Calculated properties

compound, system, theory, remark, result
"three-step thermal ALD of Ir on the Ir(111) surface with sequential IrH(CO)4, O2 and CH3OH exposures", "doses: 10 Pa for 2 s then 100 Pa for 10 s then 100 Pa for 10 s, with 5 s purges", a mean-field microkinetic model on RPBE//rev-vdW-DF2 (worse than guessing on published processes), "this model missed its lab check; the model has no sink for the precursor's carbon, so any that stays limits growth; etching; that may be false, as this functional puts deposition too far uphill; etching may be this functional's error", net Ir GPC at 100 °C -33 atoms/nm²
two-step thermal ALD of IrSi on the Si termination of IrSi(011) (axis convention b < a < c) with the Ir(CH2CHCH2)3 half-cycle followed by the SiH3N(CH3)2 half-cycle, "doses: 10 Pa for 2 s then 100 Pa for 10 s, with 5 s purges", a mean-field microkinetic model on r²SCAN+rVV10//rev-vdW-DF2 (worse than guessing on published processes), "this model missed its lab check; growth from the precursor alone may be false; the model has no sink for the precursor's carbon, so any that stays limits growth; no growth of IrSi, with solid C favoured; that may be false, as this functional puts deposition too far uphill", net Ir GPC at 200 °C 0.00 atoms/nm²; net Si GPC at 200 °C 0.00 atoms/nm²